polar orthorhombic (Pca21) HfO2 with Nd on 6.25% of the cation sites and compensating vacancies on 1.56% of the O sites, (001) film at 0% biaxial strain, one quasi-random Hf30Nd2O63 cell / r2SCAN+rVV10 / volume per cation site 33.68 Å³ / mean polar displacement of the anions from their fluorite sites 0.276 Å / mean in-plane stress (positive if tensile) 0.0 GPa
wurtzite ZnS with Cd on 50% of the cation sites, stress-free, one quasi-random Zn24Cd24S48 cell / r2SCAN+rVV10 / volume per cation site 44.04 Å³ / c/a ratio 1.634 / mean internal parameter u 0.3753
Ga-doped wurtzite ZnO with Ga on 4.17% of cation sites and charge-compensating vacancies on 2.08% of cation sites, zero external stress, single Zn$_{45}$Ga$_2$O$_{48}$ SQS cell, lowest-lying free (unconstrained) switching path found, 48-f.u. cell / r2SCAN+rVV10 / volume per cation site (at the transition state) 23.84 Å³ / c/a ratio (at the transition state) 1.606 / calculated band gap (at the transition state) 1.20 eV
zincblende Zn$_{0.67}$Mg$_{0.33}$O with 4.17% Ca cation substitution, no applied stress, one SQS realization with cell contents Zn$_{30}$Mg$_{16}$Ca$_2$O$_{48}$ / r2SCAN+rVV10 / volume per cation site 23.79 Å³
monoclinic (P21/c) Hf0.5Zr0.5O2 with N on 3.12% of the anion sites and compensating vacancies on 1.56% of the O sites, clamped to the polar phase's (111) plane at +2% biaxial strain, in its own lowest orientation, one quasi-random Hf16Zr16O61N2 cell / r2SCAN+rVV10 / volume per cation site 33.70 Å³ / mean in-plane stress (positive if tensile) -2.3 GPa
layered hexagonal GaN alloyed with Sr and Sn (12.5% and 12.5% of the cation sublattice, respectively), flat layers imposed, no applied stress, one SQS realization with cell contents Ga$_{36}$Sr$_6$Sn$_6$N$_{48}$ / r2SCAN+rVV10 / volume per cation site 25.00 Å³ / c/a ratio 1.387
AlN (wurtzite), B content 8.33% and La content 8.33% of cation sites, 0 GPa, one Al$_{40}$B$_4$La$_4$N$_{48}$ quasirandom supercell, spatially uniform +P to −P switching through P6_3/mmc / r2SCAN+rVV10 / volume per cation site (at the transition state) 21.06 Å³ / c/a ratio (at the transition state) 1.286 / calculated band gap (at the transition state) 2.50 eV
antipolar orthorhombic (Pbca) ZrO2 with Gd on 12.5% of the cation sites and compensating vacancies on 3.12% of the O sites, clamped to the polar phase's (001) plane at 0% biaxial strain, in its own lowest orientation, one quasi-random Zr28Gd4O62 cell / r2SCAN+rVV10 / volume per cation site 34.78 Å³ / mean in-plane stress (positive if tensile) 1.1 GPa